Computed values

formula & space group & functional & result \\
\hline
Sc3FePd2 & P4/mmm & DFT (r2SCAN) & imaginary dielectric function ε2 (interband only) at 3 eV 7.6; imaginary dielectric function ε2 (interband only) at 5 eV 11 \\
intermetallic Mg4PdGa & C2/c, monoclinic & DFT (r2SCAN) & imaginary dielectric function ε2 (interband only) at 0.5 eV 122; imaginary dielectric function ε2 (interband only) at 0.75 eV 75; imaginary dielectric function ε2 (interband only) at 1 eV 57; imaginary dielectric function ε2 (interband only) at 1.25 eV 39; imaginary dielectric function ε2 (interband only) at 1.5 eV 27; imaginary dielectric function ε2 (interband only) at 2 eV 17 \\
intermetallic La2Pd9In & Cmmm, orthorhombic & DFT (r2SCAN) & imaginary dielectric function ε2 (interband only) at 0.5 eV 43; imaginary dielectric function ε2 (interband only) at 0.75 eV 35; imaginary dielectric function ε2 (interband only) at 1 eV 38; imaginary dielectric function ε2 (interband only) at 1.25 eV 35; imaginary dielectric function ε2 (interband only) at 1.5 eV 29; imaginary dielectric function ε2 (interband only) at 2 eV 22 \\
Mg3InTe4 (magnesium indium telluride) & I-42m, tetragonal & r²SCAN+rVV10 & imaginary dielectric function ε2 (interband only) at 0.5 eV 0.00; imaginary dielectric function ε2 (interband only) at 0.75 eV 0.00; imaginary dielectric function ε2 (interband only) at 1 eV 0.00; imaginary dielectric function ε2 (interband only) at 1.25 eV 0.17; imaginary dielectric function ε2 (interband only) at 1.5 eV 1.6; imaginary dielectric function ε2 (interband only) at 2 eV 1.8 \\
YScZn & P63/mmc & DFT (r2SCAN) & imaginary dielectric function ε2 (interband only) at 3 eV 11; imaginary dielectric function ε2 (interband only) at 5 eV 4.7 \\
intermetallic Fe3Pd2 & P4/mmm, tetragonal & DFT (r2SCAN) & imaginary dielectric function ε2 (interband only) at 3 eV 14; imaginary dielectric function ε2 (interband only) at 5 eV 6.0 \\
intermetallic NbFe4Ir & F-43m, cubic & DFT (r2SCAN) & imaginary dielectric function ε2 (interband only) at 0.5 eV 92; imaginary dielectric function ε2 (interband only) at 0.75 eV 70; imaginary dielectric function ε2 (interband only) at 1 eV 41; imaginary dielectric function ε2 (interband only) at 1.25 eV 30; imaginary dielectric function ε2 (interband only) at 1.5 eV 36; imaginary dielectric function ε2 (interband only) at 2 eV 33 \\
BaZnSb2 (barium zinc antimonide) & I4/mmm, tetragonal & r²SCAN+rVV10 & imaginary dielectric function ε2 (interband only) at 0.5 eV 16; imaginary dielectric function ε2 (interband only) at 0.75 eV 12; imaginary dielectric function ε2 (interband only) at 1 eV 7.1; imaginary dielectric function ε2 (interband only) at 1.25 eV 3.4; imaginary dielectric function ε2 (interband only) at 1.5 eV 3.3; imaginary dielectric function ε2 (interband only) at 2 eV 5.0 \\